Ni₂Sc₂O₇ (space group #227), Ti_Sc, on 1 of 8 sublattice sites | HSE06 hybrid DFT | theoretical largest Eg near the Fermi energy 1.845 eV | theoretical E_gap (HOMO-LUMO) 0.000 eV